Computed values

threefold vacancy beside Al in HfO2, 5 nm on 3 nm of SiO2 by VASP (PBEsol, Makov-Payne) -> E_bind 1.27 eV, memory window 3.92 V, common logarithm of the retention lifetime in seconds 3.10, log₁₀ of the erasing time in s -3.83